DFT-PBEsol gives the (100) surface plane of orthorhombic MnAs in Pnma (5.4 Å slab) a density of states within about 0.2 eV of the Fermi energy of 0.701 states/eV per atom, a spin polarization near the Fermi level of -17.80 % and a maximum spin magnetic moment on a single atom of 3.049 μ_B.
DFT-PBE predicts that rhombohedral WSn3S8 in R-3m has a formation energy from the elements of -0.35 eV atom⁻¹.